[ωB97M-V//ωB97X-D3(BJ)] reaction Co(SiCl₃)(CO)₄(g) + e⁻ → Co(SiCl₃)(CO)₃⁻(g) + CO(g) (remark: not checked against measurements; the double hybrid and the other functionals disagree): thermochemical reaction threshold ΔE(0 K) = -1.44 eV
[r²SCAN] wurtzite AlN (space group P63mc), Be on Al's site, in its lowest form at each charge (remark: not checked against measurements): V_rel (q = 0) = -2.0 Å^3, strain derivative of the formation energy in charge state 0 under tensile biaxial strain in the (001) plane = 61 meV/%, strain derivative of the defect formation energy under uniaxial tension along [100], charge state 0 = 22 meV/%
[B2GP-PLYP-D3(BJ)//ωB97X-D3(BJ)] gaseous V(O)Me, name: methyloxovanadium (remark: not checked against measurements): adiabatic ionization energy = 7.49 eV, vertical electron affinity = 1.01 eV, adiabatic electron affinity = 1.13 eV, vertical detachment energy (VDE) of the anion = 1.19 eV
[ωB97M-V//ωB97X-D3(BJ)] gas-phase dissociation Bi(OtBu)⁻ → Bi + OtBu⁻ (remark: not checked against measurements): E_diss at 0 K = 1.85 eV
[r²SCAN] an extra Mo atom in amorphous Al2O3, charge 0, mean over cells' lowest sites (remark: not checked against measurements; a learned potential made the glass): heat of solution relative to bulk Mo = 4.76 eV, solution energy relative to a free Mo atom = -0.86 eV
[r2SCAN+rVV10] ZrO₂ with the monoclinic P21/c structure, Er acceptors on 6.25% of the cation sublattice, O-site vacancies (1.56%) providing charge compensation, epitaxial constraint: polar phase (111), biaxial strain +2%, orientation of lowest energy for this phase, 1 SQS, Zr₃₀Er₂O₆₃: ρ = 6.172 g/cm^3, ω_eff of the polar phonons = 337 cm⁻¹
[HSE] oxygen vacancy (V_O) close to the interface between amorphous HfO₂ and amorphous InGaZn₄O₇, 2.7 Å from interface 1 in a-InGaZn₄O₇, coordinated by 1 Ga and 3 Zn (remark: one site in one model; includes a wider rearrangement of the stack; not converged with the cell's size; a lower structure may be missing; this method missed its lab check): spacing of the (q/q−1) and (q+1/q) charge transition levels, U_eff = ε(q/q−1) − ε(q+1/q), at q = +1 = -1.42 eV
[r²SCAN] 4H-SiC, Ca_Si center, 4H structure, k site of the Si sublattice, defect charge -2: on-site spring constant k_min of calcium in the most compliant direction = 15.1 eV/Å², Ca self-force constant in the principal direction of intermediate stiffness = 17.6 eV/Å², maximum principal value of the onsite force-constant tensor Φii of the calcium atom = 17.6 eV/Å²
[HISS] single N-for-O substitution in an amorphous oxide with cation composition In:Ga:Zn = 10:1:1, site: O, original bonds: O–Ga 1.84 Å, O–Ga 1.86 Å, O–Zn 1.94 Å (remark: a learned potential made the glass; not checked against measurements, and a related check on crystals missed; a single hole may be bound too weakly; one site in one model; includes a lasting rearrangement of the glass): charge-state transition level (0/+) under the CBM = 0.51 eV, charge-state transition level (−/0) under the CBM = 0.28 eV, charge-state transition level (0/+) referenced to the VBM = 2.49 eV, charge-state transition level (−/0) referenced to the VBM = 2.71 eV
[PBEsol + Landauer transport] hcp Ru(0001) / 3 atomic planes of Ta-terminated rock-salt TaN(111) / fcc Rh(111) junction, layers given from bottom to top, coincidence supercell of 4:3:4 surface cells, strain ≤ 0.3%, close-packed directions rotated by 30° then 30° from one crystal to the next (remark: the same calculation in r2SCAN missed its lab check on sharp joins of pure metals; an idealized interface): resistance-area product = 0.976 fΩ m², average electron reflection coefficient, incident from the bottom Ru = 60.1 %, mean electron reflection probability for incidence from the upper Rh = 69.6 %, areal Landauer conductance = 0.6643 ×10¹⁵ S/m²
[r²SCAN] rhombohedral ZnInGaO₄ (space group R3m), Zr_Zn center: minimum Zr–O interatomic distance in charge state +2 = 1.99 Å, displacement of Zr from the lattice site in charge state +2 = 0.04 Å
[r2SCAN+rVV10] bare W(110), surface W atom (bonded to 10 W, and to N of the adsorbate; 0.1 Å above the adsorbate-free surface's top heavy atom; one of 2 alike) beside intact adsorbed N2, coverage 0.88 per nm²: shortest W–W bond = 2.70 Å, W-W bond length (max) = 3.19 Å, bond length between surface W and adsorbate N = 2.06 Å